Computed values

Compound, Case, Functional, Remark, Reactant E_ad (negative for exothermic adsorption) [eV], ΔE from infinitely separated reactants to infinitely separated products [eV], net energy change from isolated reactants to isolated products at the most favorable site examined [eV], "net energy change for adsorption plus surface reaction, starting from separated reactants and excluding product desorption [eV]", Energy of desorption of the volatile reaction product [eV]
"SiO2(101) (α-cristobalite, 4.9 single silanols/nm²)", "reaction O-Si(OH)(OEt)2* + H2O → O-Si(OH)2(OEt)* + EtOH (co-reactant's ligand exchange; following O-H* + Si(OEt)4 → O-Si(OEt)3* + EtOH and then O-Si(OEt)3* + H2O → O-Si(OH)(OEt)2* + EtOH; the grafted Si is bonded to one O of the surface), simulation box cross-sectional area: 1.63 nm2", rev-vdW-DF2//r²SCAN+rVV10, not checked against measurements, -0.75, 0.32, 0.13, -0.65, 0.98